Calculated properties

At the binary-encounter-Bethe (BEB) theory on G0W0 levels//ωB97X-D3(BJ) level, gaseous Ru(Me-amd)(CO) (name: carbonyl(N,N'-dimethylacetamidinato)ruthenium) (remark: not checked against measurements) shows an electron-impact ionization rate constant (Maxwellian EEDF, T<sub>e</sub> = 2 eV) of 1.8e-15 m³/s, an electron-impact ionization rate constant (Maxwellian EEDF, T<sub>e</sub> = 3 eV) of 9.7e-15 m³/s, an electron-impact ionization rate constant (Maxwellian EEDF, T<sub>e</sub> = 5 eV) of 4.7e-14 m³/s and an electron-impact ionization rate constant (Maxwellian EEDF, T<sub>e</sub> = 10 eV) of 2.1e-13 m³/s.
According to binary-encounter-Bethe (BEB) theory on G0W0 levels//ωB97X-D3(BJ), gaseous RuCl2(NH2) (name: amidodichlororuthenium) (remark: not checked against measurements) has an electron-impact ionization rate constant (Maxwellian EEDF, T<sub>e</sub> = 2 eV) of 5.3e-16 m³/s, an electron-impact ionization rate constant (Maxwellian EEDF, T<sub>e</sub> = 3 eV) of 4.1e-15 m³/s, an electron-impact ionization rate constant (Maxwellian EEDF, T<sub>e</sub> = 5 eV) of 2.5e-14 m³/s and an electron-impact ionization rate constant (Maxwellian EEDF, T<sub>e</sub> = 10 eV) of 1.2e-13 m³/s.
At the binary-encounter-Bethe (BEB) theory on G0W0 levels//ωB97X-D3(BJ) level, gaseous RhMeF (name: fluoro(methyl)rhodium) (remark: not checked against measurements) shows an electron-impact ionization rate constant (Maxwellian EEDF, T<sub>e</sub> = 2 eV) of 3.7e-16 m³/s, an electron-impact ionization rate constant (Maxwellian EEDF, T<sub>e</sub> = 3 eV) of 2.8e-15 m³/s, an electron-impact ionization rate constant (Maxwellian EEDF, T<sub>e</sub> = 5 eV) of 1.7e-14 m³/s and an electron-impact ionization rate constant (Maxwellian EEDF, T<sub>e</sub> = 10 eV) of 8e-14 m³/s.
According to binary-encounter-Bethe (BEB) theory on G0W0 levels//ωB97X-D3(BJ), gaseous CaCl2 (name: calcium dichloride) (remark: not checked against measurements) has an electron-impact ionization rate constant (Maxwellian EEDF, T<sub>e</sub> = 2 eV) of 3.5e-16 m³/s, an electron-impact ionization rate constant (Maxwellian EEDF, T<sub>e</sub> = 3 eV) of 3e-15 m³/s, an electron-impact ionization rate constant (Maxwellian EEDF, T<sub>e</sub> = 5 eV) of 1.9e-14 m³/s and an electron-impact ionization rate constant (Maxwellian EEDF, T<sub>e</sub> = 10 eV) of 8.9e-14 m³/s.
At the binary-encounter-Bethe (BEB) theory on Hartree-Fock orbitals with an ωB97M-V threshold level, gaseous BMe2(SiMe3) (name: dimethyl(trimethylsilyl)borane) (remark: not checked against measurements) shows an electron-impact ionization rate constant (Maxwellian EEDF, T<sub>e</sub> = 2 eV) of 4.6e-16 m³/s, an electron-impact ionization rate constant (Maxwellian EEDF, T<sub>e</sub> = 3 eV) of 3.7e-15 m³/s, an electron-impact ionization rate constant (Maxwellian EEDF, T<sub>e</sub> = 5 eV) of 2.5e-14 m³/s and an electron-impact ionization rate constant (Maxwellian EEDF, T<sub>e</sub> = 10 eV) of 1.4e-13 m³/s.
At the binary-encounter-Bethe (BEB) theory on Hartree-Fock orbitals with an ωB97M-V threshold level, gaseous CoS2 (name: cobalt disulfide) (remark: not checked against measurements; a ground state's spin is unsure) shows an electron-impact ionization rate constant (Maxwellian EEDF, T<sub>e</sub> = 2 eV) of 4.2e-16 m³/s.
At the binary-encounter-Bethe (BEB) theory on Hartree-Fock orbitals with an ωB97M-V threshold level, gaseous Co(EtCp)(OH) (name: (ethylcyclopentadienyl)(hydroxo)cobalt) (remark: not checked against measurements; its ionization threshold is unsure) shows an electron-impact ionization rate constant (Maxwellian EEDF, T<sub>e</sub> = 2 eV) of 6.2e-16 m³/s, an electron-impact ionization rate constant (Maxwellian EEDF, T<sub>e</sub> = 3 eV) of 4.2e-15 m³/s, an electron-impact ionization rate constant (Maxwellian EEDF, T<sub>e</sub> = 5 eV) of 2.5e-14 m³/s and an electron-impact ionization rate constant (Maxwellian EEDF, T<sub>e</sub> = 10 eV) of 1.3e-13 m³/s.
According to binary-encounter-Bethe (BEB) theory on G0W0 levels//ωB97X-D3(BJ), gaseous SiEt2Cl2 (name: dichlorodiethylsilane) (remark: not checked against measurements) has an electron-impact ionization rate constant (Maxwellian EEDF, T<sub>e</sub> = 2 eV) of 3.5e-16 m³/s, an electron-impact ionization rate constant (Maxwellian EEDF, T<sub>e</sub> = 3 eV) of 3.5e-15 m³/s, an electron-impact ionization rate constant (Maxwellian EEDF, T<sub>e</sub> = 5 eV) of 2.7e-14 m³/s and an electron-impact ionization rate constant (Maxwellian EEDF, T<sub>e</sub> = 10 eV) of 1.5e-13 m³/s.
At the binary-encounter-Bethe (BEB) theory on G0W0 levels//ωB97X-D3(BJ) level, gaseous Al(NEtMe)3 (name: tris(ethylmethylamido)aluminium) (remark: not checked against measurements) shows an electron-impact ionization rate constant (Maxwellian EEDF, T<sub>e</sub> = 2 eV) of 1.3e-15 m³/s, an electron-impact ionization rate constant (Maxwellian EEDF, T<sub>e</sub> = 3 eV) of 9e-15 m³/s, an electron-impact ionization rate constant (Maxwellian EEDF, T<sub>e</sub> = 5 eV) of 5.4e-14 m³/s and an electron-impact ionization rate constant (Maxwellian EEDF, T<sub>e</sub> = 10 eV) of 2.7e-13 m³/s.
At the binary-encounter-Bethe (BEB) theory on G0W0 levels//ωB97X-D3(BJ) level, gaseous CrOF4 (name: tetrafluorooxochromium) (remark: not checked against measurements) shows an electron-impact ionization rate constant (Maxwellian EEDF, T<sub>e</sub> = 2 eV) of 2.2e-17 m³/s, an electron-impact ionization rate constant (Maxwellian EEDF, T<sub>e</sub> = 3 eV) of 4e-16 m³/s, an electron-impact ionization rate constant (Maxwellian EEDF, T<sub>e</sub> = 5 eV) of 4.7e-15 m³/s and an electron-impact ionization rate constant (Maxwellian EEDF, T<sub>e</sub> = 10 eV) of 3.8e-14 m³/s.
At the binary-encounter-Bethe (BEB) theory on G0W0 levels//ωB97X-D3(BJ) level, gaseous Se(OH) (name: hydroxoselenium) (remark: not checked against measurements) shows an electron-impact ionization rate constant (Maxwellian EEDF, T<sub>e</sub> = 2 eV) of 2.9e-16 m³/s, an electron-impact ionization rate constant (Maxwellian EEDF, T<sub>e</sub> = 3 eV) of 2e-15 m³/s, an electron-impact ionization rate constant (Maxwellian EEDF, T<sub>e</sub> = 5 eV) of 1.1e-14 m³/s and an electron-impact ionization rate constant (Maxwellian EEDF, T<sub>e</sub> = 10 eV) of 4.9e-14 m³/s.
At the binary-encounter-Bethe (BEB) theory on G0W0 levels//ωB97X-D3(BJ) level, gaseous GaCl3(C2H4) (name: trichloro(ethylene)gallium) (remark: not checked against measurements) shows an electron-impact ionization rate constant (Maxwellian EEDF, T<sub>e</sub> = 2 eV) of 3.1e-16 m³/s, an electron-impact ionization rate constant (Maxwellian EEDF, T<sub>e</sub> = 3 eV) of 3.1e-15 m³/s, an electron-impact ionization rate constant (Maxwellian EEDF, T<sub>e</sub> = 5 eV) of 2.3e-14 m³/s and an electron-impact ionization rate constant (Maxwellian EEDF, T<sub>e</sub> = 10 eV) of 1.2e-13 m³/s.
At the binary-encounter-Bethe (BEB) theory on G0W0 levels//ωB97X-D3(BJ) level, gaseous SiF3(NMe2) (name: (dimethylamino)trifluorosilane) (remark: not checked against measurements) shows an electron-impact ionization rate constant (Maxwellian EEDF, T<sub>e</sub> = 2 eV) of 1.4e-16 m³/s, an electron-impact ionization rate constant (Maxwellian EEDF, T<sub>e</sub> = 3 eV) of 1.4e-15 m³/s, an electron-impact ionization rate constant (Maxwellian EEDF, T<sub>e</sub> = 5 eV) of 1.1e-14 m³/s and an electron-impact ionization rate constant (Maxwellian EEDF, T<sub>e</sub> = 10 eV) of 7e-14 m³/s.
At the binary-encounter-Bethe (BEB) theory on G0W0 levels//ωB97X-D3(BJ) level, gaseous Ta(O)H(OiPr)2 (name: hydridodiisopropoxooxotantalum) (remark: not checked against measurements) shows an electron-impact ionization rate constant (Maxwellian EEDF, T<sub>e</sub> = 2 eV) of 4.1e-16 m³/s, an electron-impact ionization rate constant (Maxwellian EEDF, T<sub>e</sub> = 3 eV) of 4e-15 m³/s, an electron-impact ionization rate constant (Maxwellian EEDF, T<sub>e</sub> = 5 eV) of 3e-14 m³/s and an electron-impact ionization rate constant (Maxwellian EEDF, T<sub>e</sub> = 10 eV) of 1.7e-13 m³/s.
At the binary-encounter-Bethe (BEB) theory on G0W0 levels//ωB97X-D3(BJ) level, gaseous NMe (name: methylnitrogen) (remark: not checked against measurements) shows an electron-impact ionization rate constant (Maxwellian EEDF, T<sub>e</sub> = 2 eV) of 5.9e-17 m³/s, an electron-impact ionization rate constant (Maxwellian EEDF, T<sub>e</sub> = 3 eV) of 6.1e-16 m³/s, an electron-impact ionization rate constant (Maxwellian EEDF, T<sub>e</sub> = 5 eV) of 4.8e-15 m³/s and an electron-impact ionization rate constant (Maxwellian EEDF, T<sub>e</sub> = 10 eV) of 2.9e-14 m³/s.
At the binary-encounter-Bethe (BEB) theory on G0W0 levels//ωB97X-D3(BJ) level, gaseous SiF2(OSiMe3) (name: difluoro(trimethylsiloxo)silicon) (remark: not checked against measurements) shows an electron-impact ionization rate constant (Maxwellian EEDF, T<sub>e</sub> = 2 eV) of 2.5e-16 m³/s, an electron-impact ionization rate constant (Maxwellian EEDF, T<sub>e</sub> = 3 eV) of 2.4e-15 m³/s, an electron-impact ionization rate constant (Maxwellian EEDF, T<sub>e</sub> = 5 eV) of 1.9e-14 m³/s and an electron-impact ionization rate constant (Maxwellian EEDF, T<sub>e</sub> = 10 eV) of 1.1e-13 m³/s.
According to binary-encounter-Bethe (BEB) theory on G0W0 levels//ωB97X-D3(BJ), gaseous Hf(NMe2)2(NEtMe) (name: bis(dimethylamido)(ethylmethylamido)hafnium) (remark: not checked against measurements) has an electron-impact ionization rate constant (Maxwellian EEDF, T<sub>e</sub> = 2 eV) of 3.1e-15 m³/s, an electron-impact ionization rate constant (Maxwellian EEDF, T<sub>e</sub> = 3 eV) of 1.4e-14 m³/s, an electron-impact ionization rate constant (Maxwellian EEDF, T<sub>e</sub> = 5 eV) of 6.5e-14 m³/s and an electron-impact ionization rate constant (Maxwellian EEDF, T<sub>e</sub> = 10 eV) of 2.8e-13 m³/s.
At the binary-encounter-Bethe (BEB) theory on G0W0 levels//ωB97X-D3(BJ) level, gaseous GeCl3(NHtBu) (name: (tert-butylamino)trichlorogermane) (remark: not checked against measurements) shows an electron-impact ionization rate constant (Maxwellian EEDF, T<sub>e</sub> = 2 eV) of 4.4e-16 m³/s, an electron-impact ionization rate constant (Maxwellian EEDF, T<sub>e</sub> = 3 eV) of 4.3e-15 m³/s, an electron-impact ionization rate constant (Maxwellian EEDF, T<sub>e</sub> = 5 eV) of 3.2e-14 m³/s and an electron-impact ionization rate constant (Maxwellian EEDF, T<sub>e</sub> = 10 eV) of 1.8e-13 m³/s.
At the binary-encounter-Bethe (BEB) theory on G0W0 levels//ωB97X-D3(BJ) level, gaseous Co(CO)2(NO)(PMe3) (name: dicarbonyl(nitrosyl)(trimethylphosphine)cobalt) (remark: not checked against measurements; spin-contaminated) shows an electron-impact ionization rate constant (Maxwellian EEDF, T<sub>e</sub> = 2 eV) of 9e-16 m³/s, an electron-impact ionization rate constant (Maxwellian EEDF, T<sub>e</sub> = 3 eV) of 5.6e-15 m³/s, an electron-impact ionization rate constant (Maxwellian EEDF, T<sub>e</sub> = 5 eV) of 3.3e-14 m³/s and an electron-impact ionization rate constant (Maxwellian EEDF, T<sub>e</sub> = 10 eV) of 1.7e-13 m³/s.
According to binary-encounter-Bethe (BEB) theory on G0W0 levels//ωB97X-D3(BJ), gaseous HfCl(NMe2)3 (name: chlorotris(dimethylamido)hafnium) (remark: not checked against measurements) has an electron-impact ionization rate constant (Maxwellian EEDF, T<sub>e</sub> = 2 eV) of 1.2e-15 m³/s, an electron-impact ionization rate constant (Maxwellian EEDF, T<sub>e</sub> = 3 eV) of 8.5e-15 m³/s, an electron-impact ionization rate constant (Maxwellian EEDF, T<sub>e</sub> = 5 eV) of 5e-14 m³/s and an electron-impact ionization rate constant (Maxwellian EEDF, T<sub>e</sub> = 10 eV) of 2.5e-13 m³/s.
At the binary-encounter-Bethe (BEB) theory on G0W0 levels//ωB97X-D3(BJ) level, gaseous PH2 (name: phosphorus dihydride) (remark: not checked against measurements) shows an electron-impact ionization rate constant (Maxwellian EEDF, T<sub>e</sub> = 2 eV) of 1.7e-16 m³/s, an electron-impact ionization rate constant (Maxwellian EEDF, T<sub>e</sub> = 3 eV) of 1.4e-15 m³/s, an electron-impact ionization rate constant (Maxwellian EEDF, T<sub>e</sub> = 5 eV) of 8.3e-15 m³/s and an electron-impact ionization rate constant (Maxwellian EEDF, T<sub>e</sub> = 10 eV) of 3.9e-14 m³/s.
According to binary-encounter-Bethe (BEB) theory on G0W0 levels//ωB97X-D3(BJ), gaseous Ni(PF3)4 (name: tetrakis(trifluorophosphine)nickel) (remark: not checked against measurements) has an electron-impact ionization rate constant (Maxwellian EEDF, T<sub>e</sub> = 2 eV) of 2.6e-16 m³/s, an electron-impact ionization rate constant (Maxwellian EEDF, T<sub>e</sub> = 3 eV) of 2.2e-15 m³/s, an electron-impact ionization rate constant (Maxwellian EEDF, T<sub>e</sub> = 5 eV) of 1.7e-14 m³/s and an electron-impact ionization rate constant (Maxwellian EEDF, T<sub>e</sub> = 10 eV) of 1.2e-13 m³/s.
At the binary-encounter-Bethe (BEB) theory on G0W0 levels//ωB97X-D3(BJ) level, gaseous HfCl4(CO) (name: carbonyltetrachlorohafnium) (remark: not checked against measurements) shows an electron-impact ionization rate constant (Maxwellian EEDF, T<sub>e</sub> = 2 eV) of 3e-16 m³/s, an electron-impact ionization rate constant (Maxwellian EEDF, T<sub>e</sub> = 3 eV) of 3.2e-15 m³/s, an electron-impact ionization rate constant (Maxwellian EEDF, T<sub>e</sub> = 5 eV) of 2.4e-14 m³/s and an electron-impact ionization rate constant (Maxwellian EEDF, T<sub>e</sub> = 10 eV) of 1.4e-13 m³/s.
According to binary-encounter-Bethe (BEB) theory on Hartree-Fock orbitals with an ωB97M-V threshold, gaseous MoO2HCl (name: chlorohydridodioxomolybdenum) (remark: not checked against measurements) has an electron-impact ionization rate constant (Maxwellian EEDF, T<sub>e</sub> = 2 eV) of 6.6e-17 m³/s, an electron-impact ionization rate constant (Maxwellian EEDF, T<sub>e</sub> = 3 eV) of 8.6e-16 m³/s and an electron-impact ionization rate constant (Maxwellian EEDF, T<sub>e</sub> = 5 eV) of 7.8e-15 m³/s.
According to binary-encounter-Bethe (BEB) theory on G0W0 levels//ωB97X-D3(BJ), gaseous Mo(CO)2(PMe3) (name: dicarbonyl(trimethylphosphine)molybdenum) (remark: not checked against measurements) has an electron-impact ionization rate constant (Maxwellian EEDF, T<sub>e</sub> = 2 eV) of 2.5e-15 m³/s, an electron-impact ionization rate constant (Maxwellian EEDF, T<sub>e</sub> = 3 eV) of 1.2e-14 m³/s, an electron-impact ionization rate constant (Maxwellian EEDF, T<sub>e</sub> = 5 eV) of 5.5e-14 m³/s and an electron-impact ionization rate constant (Maxwellian EEDF, T<sub>e</sub> = 10 eV) of 2.3e-13 m³/s.
According to binary-encounter-Bethe (BEB) theory on G0W0 levels//ωB97X-D3(BJ), gaseous CF2=C=CF2 (name: tetrafluoroallene) (remark: not checked against measurements) has an electron-impact ionization rate constant (Maxwellian EEDF, T<sub>e</sub> = 2 eV) of 8.6e-17 m³/s, an electron-impact ionization rate constant (Maxwellian EEDF, T<sub>e</sub> = 3 eV) of 8.4e-16 m³/s, an electron-impact ionization rate constant (Maxwellian EEDF, T<sub>e</sub> = 5 eV) of 6.7e-15 m³/s and an electron-impact ionization rate constant (Maxwellian EEDF, T<sub>e</sub> = 10 eV) of 4.4e-14 m³/s.
At the binary-encounter-Bethe (BEB) theory on G0W0 levels//ωB97X-D3(BJ) level, gaseous SiH3(nPr) (name: propylsilane) (remark: not checked against measurements) shows an electron-impact ionization rate constant (Maxwellian EEDF, T<sub>e</sub> = 2 eV) of 2.1e-16 m³/s, an electron-impact ionization rate constant (Maxwellian EEDF, T<sub>e</sub> = 3 eV) of 2.2e-15 m³/s, an electron-impact ionization rate constant (Maxwellian EEDF, T<sub>e</sub> = 5 eV) of 1.7e-14 m³/s and an electron-impact ionization rate constant (Maxwellian EEDF, T<sub>e</sub> = 10 eV) of 9.3e-14 m³/s.
At the binary-encounter-Bethe (BEB) theory on G0W0 levels//ωB97X-D3(BJ) level, gaseous ZrCl3(NMe2) (name: trichloro(dimethylamido)zirconium) (remark: not checked against measurements) shows an electron-impact ionization rate constant (Maxwellian EEDF, T<sub>e</sub> = 2 eV) of 4.6e-16 m³/s, an electron-impact ionization rate constant (Maxwellian EEDF, T<sub>e</sub> = 3 eV) of 4.3e-15 m³/s, an electron-impact ionization rate constant (Maxwellian EEDF, T<sub>e</sub> = 5 eV) of 3e-14 m³/s and an electron-impact ionization rate constant (Maxwellian EEDF, T<sub>e</sub> = 10 eV) of 1.6e-13 m³/s.
According to binary-encounter-Bethe (BEB) theory on G0W0 levels//ωB97X-D3(BJ), gaseous TiOCl2 (name: dichlorooxotitanium) (remark: not checked against measurements) has an electron-impact ionization rate constant (Maxwellian EEDF, T<sub>e</sub> = 2 eV) of 1.6e-16 m³/s, an electron-impact ionization rate constant (Maxwellian EEDF, T<sub>e</sub> = 3 eV) of 1.8e-15 m³/s, an electron-impact ionization rate constant (Maxwellian EEDF, T<sub>e</sub> = 5 eV) of 1.4e-14 m³/s and an electron-impact ionization rate constant (Maxwellian EEDF, T<sub>e</sub> = 10 eV) of 7.6e-14 m³/s.
According to binary-encounter-Bethe (BEB) theory on G0W0 levels//ωB97X-D3(BJ), gaseous OsI2 (name: osmium diiodide) (remark: not checked against measurements) has an electron-impact ionization rate constant (Maxwellian EEDF, T<sub>e</sub> = 2 eV) of 9.5e-16 m³/s, an electron-impact ionization rate constant (Maxwellian EEDF, T<sub>e</sub> = 3 eV) of 6.7e-15 m³/s, an electron-impact ionization rate constant (Maxwellian EEDF, T<sub>e</sub> = 5 eV) of 3.6e-14 m³/s and an electron-impact ionization rate constant (Maxwellian EEDF, T<sub>e</sub> = 10 eV) of 1.6e-13 m³/s.
At the binary-encounter-Bethe (BEB) theory on Hartree-Fock orbitals with an ωB97M-V threshold level, gaseous PtMe2(PMe3) (name: dimethyl(trimethylphosphine)platinum) (remark: not checked against measurements) shows an electron-impact ionization rate constant (Maxwellian EEDF, T<sub>e</sub> = 2 eV) of 1e-15 m³/s, an electron-impact ionization rate constant (Maxwellian EEDF, T<sub>e</sub> = 3 eV) of 6.6e-15 m³/s, an electron-impact ionization rate constant (Maxwellian EEDF, T<sub>e</sub> = 5 eV) of 3.8e-14 m³/s and an electron-impact ionization rate constant (Maxwellian EEDF, T<sub>e</sub> = 10 eV) of 1.8e-13 m³/s.
According to binary-encounter-Bethe (BEB) theory on G0W0 levels//ωB97X-D3(BJ), gaseous InMe2(CH2SiMe3) (name: dimethyl(trimethylsilylmethyl)indium) (remark: not checked against measurements) has an electron-impact ionization rate constant (Maxwellian EEDF, T<sub>e</sub> = 2 eV) of 8.1e-16 m³/s, an electron-impact ionization rate constant (Maxwellian EEDF, T<sub>e</sub> = 3 eV) of 6.3e-15 m³/s, an electron-impact ionization rate constant (Maxwellian EEDF, T<sub>e</sub> = 5 eV) of 4e-14 m³/s and an electron-impact ionization rate constant (Maxwellian EEDF, T<sub>e</sub> = 10 eV) of 2e-13 m³/s.